Simulation summary

| crystal | system | method | remark | result |
|---|---|---|---|---|
| Ar at the bcc Mo Σ5 (310)[001] symmetric tilt GB | substituting for Mo 1.2 Å from the boundary plane, one solute atom per 0.78 nm² | r2SCAN meta-GGA | this method missed its lab check | segregation energy ΔE_seg from a bulk Mo substitutional site (negative if bound) -1.73 eV |
| ZB ZnS(110) at a coverage of 1 H2S per top-layer Zn (2/3 as H2S*, 1/3 as SH* + H*) | band of the free S-H stretch of hydrogen-bonded SH2 bonded to Zn (one mode per cell) at the reacting site after the step S-H* + HfCl4 → S-HfCl3* + HCl, 1.2 nm² cell | rev-vdW-DF2 | not checked against measurements; the product may have lower forms | infrared band strength per cell for out-of-plane polarisation 0.2 km/mol |
| (-111) surface of monoclinic ZrO2, hydroxylated with 4.5 bridging OH per nm² | reaction O-H* + AlMe2(OiPr) → O-AlMe(OiPr)* + CH4 (first ligand exchange), 1.33 nm² cell | r2SCAN+rVV10 | charges from the smooth valence density | Bader partial charge q of the O reaction center in the transition state -1.43 e; Bader partial charge q of the H reaction center in the transition state 0.52 e; Bader partial charge q of the Al reaction center in the transition state 2.42 e; Bader partial charge q of the C reaction center in the transition state -0.51 e |
| amorphous oxide with a metal composition of In:Ga:Zn = 10:1:1 | H atom (neighbours Ga at 1.56 Å (which has 3 O); nearest O at 2.81 and 2.85 Å) at an O vacancy holding one H (charge 0; as H on metal; the missing O was bonded to 2 In and 1 Ga; nearest metals In at 2.1 Å, Ga at 2.2 Å, In at 2.4 Å, Zn at 3.8 Å and In at 3.9 Å) | HSE06 on r2SCAN geometries | not checked against measurements; a learned potential made the glass; it may ionize in a larger cell; this form is never the stable one in HSE06 | A_iso(¹H) 48.1 MHz; principal ¹H hyperfine coupling constant of least magnitude 44.3 MHz; intermediate-magnitude principal value of the ¹H hyperfine tensor 45.6 MHz; ¹H hyperfine coupling tensor principal component (largest in magnitude) 54.3 MHz |